First-principles data

When NbO2 (No. 12) is calculated with GGA-PBE, the density of states within about 0.4 eV of the Fermi energy is 0.309 states/eV per atom.
When Ge3Ta5C5Sn3 (P3m1) is calculated with rev-vdW-DF2, the density of states within about 0.4 eV of the Fermi energy is 0.537 states/eV per atom.
We ran DFT-LDA on cubic PtBi2 and found that its density of states within about 0.4 eV of the Fermi energy is 0.385 states/eV per atom.
We ran GGA-PBE on MnFe2Pt2Ni7 (No. 47) (uniaxially strained by +2% along [001], zero transverse strain) and found that its density of states within about 0.4 eV of the Fermi energy is 0.881 states/eV per atom, its electron spin polarization in an energy window around EF is -38.17 %, its largest atomic spin magnetic moment is 3.558 μB, its strain energy Es is 3.981 meV/atom and its uniaxial normal stress (compression negative) is 5.118 GPa.
When W2MoReSe8 (P3m1) (at 2 GPa) is calculated with GGA-PBE, the density of states within about 0.4 eV of the Fermi energy is 0.251 states/eV per atom and the largest atomic spin magnetic moment is 0.000 μB.
When RbAgCuBr4 (No. 119) is calculated with r²SCAN+D3(BJ), the density of states within about 0.4 eV of the Fermi energy is 0.194 states/eV per atom.
We ran DFT-LDA on monoclinic MoTe2 and found that its density of states within about 0.4 eV of the Fermi energy is 0.373 states/eV per atom.
We ran r2SCAN meta-GGA on geversite (PtSb2) ((001) biaxial strain, ε = +1%) and found that its density of states within about 0.4 eV of the Fermi energy is 0.151 states/eV per atom, its strain energy Es is 3.849 meV/atom and its avg. in-plane stress (+ = tension) is 2.622 GPa.